Calculated properties

In8P5Sb3 in No. 8; r²SCAN; lattice constant a 28.57 angstrom; unit cell dimension b 4.346 angstrom; c-axis length 7.525 angstrom
K2MnCl6 in Fm-3m, F substituting for Cl, 1 in 24; r²SCAN; lattice constant a 9.644 angstrom; mean dopant–nearest-neighbour distance 1.815 angstrom; per-atom volume change ΔV/V0 -0.926 %
Au in Im-3m; r²SCAN; lattice constant a 3.280 angstrom; crystallographic density Dx 18.54 g/cm^3; mean nearest-neighbour (NN) spacing 2.841 angstrom; average bond length from Au to its 8 closest atoms 2.841 angstrom [measured: Au (Fm-3m): density 19.3 g/cm³ (pure)]
Hf3Si2 in No. 127, As_Si defect, 1/12 substitution; r²SCAN; lattice constant a 7.004 angstrom; c-axis length 3.666 angstrom; average distance from the dopant site to its 9 nearest neighbors 2.761 angstrom; per-atom volume change ΔV/V0 0.258 %
double perovskite Sr2AlTaO6, In_Al defect, 1/4 substitution; r²SCAN; lattice constant a 7.889 angstrom; average distance from the dopant site to its 6 nearest neighbors 2.076 angstrom; per-atom volume change ΔV/V0 3.688 %
ZrMo2O8 in No. 164, Au_Mo defect, Au doping level: 16.7%; r2SCAN+D3(BJ); lattice constant a 5.818 angstrom; c-axis length 6.077 angstrom; average distance from the dopant site to its 4 nearest neighbors 1.878 angstrom; per-atom volume change ΔV/V0 3.463 %
Ga4AlP2Sb3 in No. 160; r²SCAN; lattice constant a 4.162 angstrom; c-axis length 50.86 angstrom
BaZrAs2O8 in No. 12; HSE06; lattice constant a 8.759 angstrom; unit cell dimension b 5.591 angstrom; c-axis length 8.002 angstrom; crystallographic density Dx 4.296 g/cm^3; mean nearest-neighbour (NN) spacing 1.801 angstrom; average bond length from Ba to its 6 closest atoms 2.822 angstrom
Ca2Cu3Ge in P63/mmc, Ga substituting for Ge, 1 in 6; r²SCAN; lattice constant a 5.334 angstrom; c-axis length 8.487 angstrom; average distance from the dopant site to its 6 nearest neighbors 2.603 angstrom; per-atom volume change ΔV/V0 0.233 %
TlIn4I5 in No. 12; GGA-PBEsol; lattice constant a 8.350 angstrom; unit cell dimension b 4.821 angstrom; c-axis length 19.89 angstrom
GeSiC in No. 1, Pb_Ge defect (site 3 of 4), 1/8 substitution; r²SCAN; lattice constant a 3.414 angstrom; unit cell dimension b 6.119 angstrom; c-axis length 9.133 angstrom; average distance from the dopant site to its 4 nearest neighbors 2.400 angstrom; per-atom volume change ΔV/V0 3.892 %
Hf2Nb2CN2 in No. 44; r²SCAN; lattice constant a 4.480 angstrom; unit cell dimension b 4.484 angstrom; c-axis length 8.958 angstrom
tetragonal SrHfO3 in No. 140, Y_Hf defect, 1/6 substitution; r²SCAN; lattice constant a 5.765 angstrom; c-axis length 8.407 angstrom; per-atom volume change ΔV/V0 2.161 %
Al8PAs5Sb2 in No. 8; r²SCAN; lattice constant a 26.81 angstrom; unit cell dimension b 4.083 angstrom; c-axis length 7.079 angstrom
NaBiHf2O6 in No. 146, P_O defect (2-fold site), 1/18 substitution; HSE06; lattice constant a 5.732 angstrom; c-axis length 14.68 angstrom; average distance from the dopant site to its 2 nearest neighbors 2.630 angstrom; per-atom volume change ΔV/V0 3.834 %
monoclinic YNbO4, La_Nb defect, 1/4 substitution; r²SCAN; lattice constant a 7.430 angstrom; unit cell dimension b 11.08 angstrom; c-axis length 5.317 angstrom; average distance from the dopant site to its 4 nearest neighbors 2.336 angstrom; per-atom volume change ΔV/V0 4.332 %
Nb2MoSe6 in No. 12; r2SCAN+D3(BJ); lattice constant a 16.33 angstrom; unit cell dimension b 3.439 angstrom; c-axis length 7.484 angstrom; crystallographic density Dx 6.391 g/cm^3; mean nearest-neighbour (NN) spacing 2.534 angstrom; conventional unit cell angle β 110.9 °
kesterite Cu2ZnSnSe4, Ir_Sn defect, Ir doping level: 12.5%; r²SCAN; lattice constant a 5.677 angstrom; c-axis length 11.37 angstrom; average distance from the dopant site to its 4 nearest neighbors 2.394 angstrom; per-atom volume change ΔV/V0 -0.925 %
In2CuAu3Sn3 in No. 156; r²SCAN; lattice constant a 4.609 angstrom; c-axis length 11.19 angstrom; crystallographic density Dx 10.01 g/cm^3; mean nearest-neighbour (NN) spacing 2.763 angstrom; minimum atomic pair distance r_min 2.662 angstrom
Pt5Ni7 in No. 12; GGA-PBEsol; lattice constant a 7.369 angstrom; unit cell dimension b 7.445 angstrom; c-axis length 5.787 angstrom; crystallographic density Dx 15.31 g/cm^3; mean nearest-neighbour (NN) spacing 2.533 angstrom; conventional unit cell angle β 108.7 °
MgHg3Zn2S6 in No. 8, Cl_S defect (next to 2 Hg and 2 Zn), 1/18 substitution; r²SCAN; lattice constant a 15.13 angstrom; unit cell dimension b 4.027 angstrom; c-axis length 9.610 angstrom; average distance from the dopant site to its 4 nearest neighbors 2.775 angstrom; per-atom volume change ΔV/V0 1.827 %
NiAs-type CoSb in No. 194; r²SCAN; lattice constant a 3.847 angstrom; c-axis length 5.156 angstrom; crystallographic density Dx 9.080 g/cm^3; mean nearest-neighbour (NN) spacing 2.568 angstrom; minimum atomic pair distance r_min 2.568 angstrom [measured: a = 3.866, c = 5.188 Å (hexagonal), density 8.8 g/cm³ (hexagonal, 298 K)]
Mg3VRh4 in No. 123; r²SCAN; lattice constant a 3.053 angstrom; c-axis length 12.37 angstrom; crystallographic density Dx 7.712 g/cm^3; mean nearest-neighbour (NN) spacing 2.617 angstrom; minimum atomic pair distance r_min 2.582 angstrom
Ca4Cu in No. 2, Li_Cu defect, 1/6 substitution; r²SCAN; lattice constant a 6.467 angstrom; unit cell dimension b 7.407 angstrom; c-axis length 8.664 angstrom; mean dopant–nearest-neighbour distance 2.597 angstrom; per-atom volume change ΔV/V0 1.733 %